Simulation summary

4H-SiC (P63mc), Fe on Si's site, 4H polytype, charge +1, spin 3/2, on the hexagonal site of Si, about C3v symmetry, nucleus: Fe with 4 C at 1.94 to 1.95 Å, part of the defect and with the most spin
functional: r²SCAN on HSE06 geometries
remark: transition-metal guests' couplings missed their lab check; the ground state is unsure; the orbital term is left out, and may be large
⁵⁷Fe isotropic HFC constant: -4.13 MHz
⁵⁷Fe dipolar hyperfine parameter A_dip (A∥ = A_iso + 2A_dip): 3.46 MHz

gaseous Hf(EtCp)(NMe2)2⁻, singlet, anion of: bis(dimethylamido)(ethylcyclopentadienyl)hafnium
functional: ωB97M-V//ωB97X-D3(BJ)
remark: more diffuse functions might bind the anion more
triplet energy relative to the singlet (without ZPE): 0.40 eV

C at the asymmetric 61.9° grain boundary (1 -5 5)/(-7 -1 1) (Σ17) in bcc Mo, lowest-energy configuration found, 2.82 solute atoms/nm²
functional: r²SCAN
remark: not checked against measurements
Ē_seg per solute atom from the most stable bulk Mo site, negative if bound: -2.28 eV

β-Si3N4(0001) with 6.0 OH and 6.0 NH per nm², carrying the product of O-H* + MoCl5 → O-MoCl4* + HCl, reaction MoCl4* + H2 → MoHCl3* + HCl, 1.50 nm² supercell, gas pressure 10 Pa
functional: transition-state theory on r²SCAN+rVV10
remark: not checked against measurements; the precursor's own reaction is doubtful; the slab has a lower form
Arrhenius activation energy Ea with the adsorbed state as initial state, T = 250 °C: 0.93 eV
log10(A / s⁻¹) for the reaction from the adsorbed state at 250 °C: 8.5
log10(k/s⁻¹) from the adsorbed state at 250 °C: -0.4
log10 of the rate constant of the reverse reaction in s⁻¹ at 250 °C: 9.0
Arrhenius-form activation energy for release of the gaseous product from the surface at 250 °C: 0.29 eV
log10 of the pre-exponential factor for product desorption in s⁻¹ at 250 °C: 15.0

ligand-exchange pathway from Hf(CH3O)4 + AlH3 to HfH(CH3O)3 + AlH2(CH3O) in the gas phase
functional: ωB97M-V//ωB97X-D3(BJ)
transmission coefficient κ (Eckart tunneling, highest TS, 100 °C): 1
transmission coefficient κ (Eckart tunneling, highest TS, 200 °C): 1
transmission coefficient κ (Eckart tunneling, highest TS, 300 °C): 1
transmission coefficient κ (Eckart tunneling, highest TS, 400 °C): 1

Ge–Si bond oxidation by aqueous H2O2/HCl in the Ge(SiH3)(OH)2-SiH3 cluster model of SiGe, 3 extra waters included explicitly, relative to the preassociated etchant at 1 M, multistep oxidation path
functional: ωB97M-V/SMD//B3LYP-D4
remark: this method missed its lab check; ωB97M-V's barriers for Ge and SiGe are far above those from measured etch rates
maximum Gibbs energy rise from the reactants or any minimum to a later transition state at 25 °C: 80.5 kJ mol⁻¹
log10 of the pseudo-first-order Eyring rate constant per bond in s⁻¹ at 25 °C and 1 mol/L preassociated etchant: -1.3

(001)-oriented ferroelectric KNbO3 film (P4mm) sandwiched between short-circuited TiC(001) electrodes, 17 cation planes thick, ending in KO, rock-salt TiC strained to fit the film, abrupt single-domain model, planes counted from the interface that the polarization points away from
functional: r²SCAN+rVV10
remark: not checked against measurements; the electrode is strained by up to 8.1%
average cation Bader charge in cation layer 13: 0.83 e
average cation Bader charge in cation layer 14: 2.86 e
average cation Bader charge in cation layer 15: 0.83 e
average cation Bader charge in cation layer 16: 2.84 e
average cation Bader charge in cation layer 17: 0.80 e

Rh(CH2CHCH2)(CO)(ads) → Rh(CO)(ads) + CH2CHCH2(ads) on Rh(111)
functional: RPBE//rev-vdW-DF2
remark: this method puts whole depositions too far uphill
ΔrE for separately adsorbed species: 0.37 eV

reaction Al(OH)2(H2O)-NHAl(OH)2(H2O) + CH3COOH (aq, Al-N cleavage, AlN cluster model), 3 additional explicit water molecules, 1 M etchant, pathway in which the metal first binds the incoming group
functional: ωB97M-V/C-PCM//B3LYP-D4
remark: this method missed its lab check; the metal has fewer neighbors than in many solids, so may react far more easily than its film; the metal may hold too few waters; ωB97M-V's barriers on metals are below measured ones; forms with a further bridge, which can be much lower, were left out
maximum Gibbs energy rise from the reactants or any minimum to a later transition state at 25 °C: 48.2 kJ mol⁻¹
log10 k (Eyring, per bond, k in s⁻¹, 25 °C, 1 M etchant): 4.4

InGaZnO4 (P2/m), H_i-O_i pair, Ga and Zn ordered in rows, charge -1, C1 but nearly Cs symmetry, local vibrational mode: the highest of 4 found about its light atoms, mainly a stretch of O-H
functional: r²SCAN
remark: the defect has a further local mode, which wasn't calculated
harmonic frequency shift on replacing the defect's hydrogen with deuterium: -1037.5 1/cm
H/D wavenumber ratio in the harmonic approximation on deuteration of the defect: 1.377
isotopic shift in harmonic frequency when the defect's ¹⁶O is replaced by ¹⁸O: -11.4 1/cm

fluorite CaF2, W_i center
functional: DD-RSH-CAM
remark: a lower state may be missing; a further charge may be stable; the carriers may be the host's own; a charge may not be stable; this method missed its lab check
most positive stable charge: 6 e

(101) face of α-cristobalite (SiO2) bearing 4.9 single silanols (≡Si–OH) per square nanometre, reaction O-H* + GeMe4 → O-GeMe3* + CH4 (first ligand exchange), simulation cell of area 1.63 nm²
functional: transition-state theory on rev-vdW-DF2//r²SCAN+rVV10
remark: r2SCAN+rVV10 missed its lab check on barriers
log_10 r for barrier crossing from the gas phase (r in s⁻¹ per unoccupied site, p = 1 Torr, T = 100 °C): -14.1
log_10 r for barrier crossing from the gas phase (r in s⁻¹ per unoccupied site, p = 1 Torr, T = 200 °C): -10.9
log_10 r for barrier crossing from the gas phase (r in s⁻¹ per unoccupied site, p = 1 Torr, T = 300 °C): -8.7
log_10 r for barrier crossing from the gas phase (r in s⁻¹ per unoccupied site, p = 1 Torr, T = 400 °C): -7.2
log10 of the first-order rate constant in s⁻¹ for barrier crossing from the adsorbed state at 100 °C: -7.9
log10 of the first-order rate constant in s⁻¹ for barrier crossing from the adsorbed state at 200 °C: -3.8

Cu2O (Pn-3m), F_i center, using elemental reference phases for the atomic chemical potentials
functional: rev-vdW-DF2 with HSE06 band edges
remark: a lower state may be missing; not checked against measurements
defect formation energy at mid-gap: -1.70 eV
most stable charge state with the Fermi level at midgap: -1 e

Al3Ni (Pnma), r2SCAN structure, axes c < a < b
functional: LAK + Boltzmann transport with a constant mean free path
remark: the same calculation in r2SCAN missed its lab check
effective carrier density derived from the magnitude of the averaged Hall coefficient at 295 K: 1.53 ×10²² cm⁻³
Hall-effect mobility at 295 K per nm of carrier mean free path: 2.64 cm2/V·s

reaction Ni(cyclo[C(CHCH3)CHCHCHCH])(EtCp)* → Ni(EtCp)* + cyclo[C(CHCH3)CHCHCHCH]* on Al/Ni-terminated NiAl(110)
functional: rev-vdW-DF2
remark: this method missed its lab check; no saddle, as the path falls straight to the products
forward barrier on the proposed reaction coordinate, measured from the adsorbed reactant: 0.18 eV

reaction HBr* + O* → OH* + Br* on Si-terminated hexagonal MoSi2(10-11)
functional: rev-vdW-DF2
Br-H bond length in the transition state (breaking bond): 1.69 Å
H-O bond length in the transition state (forming bond): 1.25 Å
absolute value of the transition-state imaginary frequency, frozen slab: 690 1/cm
net Bader charge of the adsorbate at the transition state: -1.57 e
ZPE correction to the forward barrier: -0.04 eV

fragmentation of surface-bound Co(CH3NC(CH2)NCH3) into adsorbed atomic cobalt and adsorbed CH3NC(CH2)NCH3 on the silicon-terminated CoSi2(111) facet
functional: harmonic transition-state theory on RPBE//rev-vdW-DF2
remark: no saddle was found on the path
log10 of the rate constant of the forward reaction in s⁻¹ at 200 °C: 12.0
log10 of the rate constant of the forward reaction in s⁻¹ at 300 °C: 12.3
log10 of the rate constant of the forward reaction in s⁻¹ at 400 °C: 12.5
common logarithm of the rate constant of the back reaction in s⁻¹ per site, at 300 °C and unit coverages: 8.6

the aqueous cleavage of the Si-Cl bond of Si(OSiH3)3-Cl (a cluster model of SiO2 with leftover Cl) by water (helped by HF), 3 further explicit waters, etchant at 1 mol/L, associative path
functional: r²SCAN-D4/SMD//B3LYP-D4
remark: this method missed its lab check
ΔG(separated reactants → reactant complex) at 25 °C: 31.7 kJ mol⁻¹
ΔG_TS1 relative to the sum of the isolated reactants (Si–O bond making, T = 25 °C): 56.9 kJ mol⁻¹
free energy of the adduct intermediate relative to the isolated reactants at 25 °C: 47.7 kJ mol⁻¹
relative free energy of the product complex (PC) at 25 °C, with the sum of the isolated reactants set to zero: -12.8 kJ mol⁻¹

an isolated pair of neutral N and Cl atoms, lowest electronic state found, head-on collision, by centre-of-mass energy
functional: scalar-relativistic CCSD(T)
remark: not checked against measurements
distance of closest approach at 1000 eV: 0.323 Å
distance of closest approach at 3000 eV: 0.1929 Å

ZrNiSb (Pnma), r2SCAN cell and atomic positions, with c > a > b
functional: PBEsol + Boltzmann transport with a constant relaxation time
remark: the same calculation in r2SCAN missed its lab check on Hall coefficients for a constant mean free path
ordinary Hall coefficient R0 at 295 K in a weak field parallel to a (negative for electron-like carriers): 6.40 ×10⁻¹⁰ m³/C
ordinary Hall effect (OHE) coefficient in a weak b-axis magnetic field at 295 K (negative for electrons): 3.09 ×10⁻¹⁰ m³/C
low-field ordinary RH (295 K, H ∥ c): 3.94 ×10⁻¹⁰ m³/C
direction-averaged ordinary low-field Hall coefficient RH at 295 K (negative for electrons): 4.48 ×10⁻¹⁰ m³/C

bare Cu(111) surface, reaction 2 CH3S* → (CH3S)2 at a full inhibitor layer of methanethiol (bound by MeSH → CH3S* + ½ H2; 6.1 per nm²), supercell area of 1.48 nm²
functional: rev-vdW-DF2//r²SCAN+rVV10
remark: r2SCAN+rVV10 missed its lab check on layers' densities and losses
Ea: 1.50 eV
ΔE_rxn to the adsorbed products: 1.48 eV
ΔE_rxn (separated products): 2.26 eV
desorption energy of the gaseous by-product: 0.77 eV

AlN (wurtzite), Mg content 12.5% and Ti content 12.5% of cation sites, stress-free, Al36Mg6Ti6N48 SQS supercell, one configuration
functional: r²SCAN
remark: not checked against measurements
a: 3.173 Å
cell parameter c: 4.994 Å

reaction InCl2(OH)(g) + e⁻ → InCl(OH)(g) + Cl⁻(g)
functional: B2GP-PLYP-D3(BJ)//ωB97X-D3(BJ)
remark: not checked against measurements
thermochemical threshold at 0 K: 0.14 eV

bare InP(110), surface P atom (bonded to 3 In, and to Hf of the adsorbate; 0.4 Å below the adsorbate-free surface's top heavy atom) beside intact adsorbed HfCl4, coverage 0.68 per nm²
functional: r²SCAN ΔSCF on r²SCAN+rVV10 geometries
remark: its lab check passed, but had no case like this
P 2p3/2 BE (vs. E_vac of the adsorbate-free surface, one-point calibration to experiment): 133.64 eV
P 2p3/2 binding energy shift relative to the substrate peak: 0.32 eV
initial-state contribution to the P 2p3/2 core-level shift relative to the substrate peak: 0.07 eV
final-state contribution to the P 2p3/2 core-level shift relative to the substrate peak: 0.25 eV

CO2 on Si-terminated TaSi2(10-12)
functional: RPBE//rev-vdW-DF2
remark: the same calculation in rev-vdW-DF2 missed its lab check; the surface itself rearranges; some starts fell apart, so it may be short-lived
adsorption energy (negative values indicate binding): 0.28 eV
formation energy (gas-phase references: H2O, CH4, H2): 2.29 eV

m-HfO2, Bi_Hf center, μ_tot(q = 0) = 1 μB, μ_tot(q = -1) = 0 μB
functional: HISS
remark: one charge is never the lowest (negative U); this method missed its lab check
(0/−) thermodynamic transition level above the valence band edge: 2.43 eV
(0/−) thermodynamic transition level below the conduction band edge: 4.14 eV

amorphous In-Ga-Zn oxide (In:Ga:Zn = 1:2:1), O atom (neighbours Ga at 1.94 Å (which has 5 O), Zn at 2.05 Å (4 O), Zn at 2.15 Å (4 O), In at 2.34 Å (6 O); 2.47 Å from the defect) at interstitial H (charge 0; as H on metal; nearest metals Zn at 1.7 Å, Ga at 2.5 Å, Ga at 2.8 Å, Ga at 2.9 Å and In at 2.9 Å)
functional: HSE06 on r²SCAN geometries
remark: a learned potential made the glass; this form is never the stable one in HSE06
one-third of the trace of the ¹⁷O hyperfine tensor: -28.2 MHz
oxygen-17 principal hyperfine parameter A of smallest magnitude: -9.4 MHz
¹⁷O hyperfine coupling Ayy (intermediate-magnitude principal value): -9.6 MHz
principal ¹⁷O hyperfine coupling constant of largest magnitude: -65.6 MHz

Ru(0001), with a full layer of H in fcc hollows, N atom (in NH; bonded to H, and to 3 Ru of the surface) of reacted atomic N (turned into NH (with H from the slab, on Ru)), coverage 0.99 per nm²
functional: RPBE ΔSCF on r²SCAN+rVV10 geometries
remark: not checked against measurements; other products may be lower
XPS chemical shift of N 1s vs. N bonded to 3 H in NH3(g) (adsorbate-free surface work function added): -3.12 eV

gaseous AlCl(SMe), name: chloro(methanethiolato)aluminium
functional: r²SCAN-D4//ωB97X-D3(BJ)
remark: not checked against measurements
vertical IE: 8.22 eV
AIE: 7.35 eV
EA_v: 1.33 eV
adiabatic electron affinity: 1.87 eV
vertical electron detachment energy of the anion: 2.26 eV

non-crystalline Ga2O3, O atom (bonded to 3 Ga; 3.39 Å from the defect) at an O vacancy (charge 0; the missing O was bonded to 3 Ga; nearest metals Ga at 1.2 Å, Ga at 1.9 Å, Ga at 2.5 Å, Ga at 3.3 Å and Ga at 3.4 Å)
functional: HSE06 on r²SCAN geometries
remark: such values missed their lab check; a learned potential made the glass; includes a lasting rearrangement of the glass
NQCC C_Q for ¹⁷O: -5.94 MHz

the gas-phase reaction V(OH)4 → V(OH)3 + OH
functional: ωB97M(2)//PBE0-D3(BJ)
remark: not checked against measurements
bond-breaking enthalpy at 298 K: 393.9 kJ mol⁻¹

one Rh atom on free-standing monolayer 1H-WS2 with two S vacancies, one in each face and as close as they can be
functional: RPBE on r²SCAN+rVV10 geometries
remark: the same calculation in r2SCAN+rVV10 missed its lab check
E_sheet + E_free atom − E_sheet+atom at the most stable site: 3.77 eV
transition-state energy relative to the isolated atom, for passage through the sheet: -0.10 eV
energy relative to an adatom on the pristine sheet at its deepest site: -1.72 eV
energy of the penetration transition state referenced to the adatom on the pristine sheet: 1.95 eV